Q: What does DFT (r2SCAN) give for α-HNaO (started as Cmcm)?
A: The calculated minimum direct band gap is 3.716 eV.

Q: What does PET-MAD-S 1.6 (machine-learned potential) give for orthorhombic GaIn3P3Sb (space group Pmm2, orthorhombic)?
A: The lowest zone-centre optic mode frequency (negative when imaginary) is 49.72 cm-1.